First-principles data

| compound | space group | theory | remark | heat of formation [eV/atom] |
|---|---|---|---|---|
| Hf3TiO8 | Amm2 | LDA | doubtful: it includes the strain energy of another functional's geometry | -3.85 |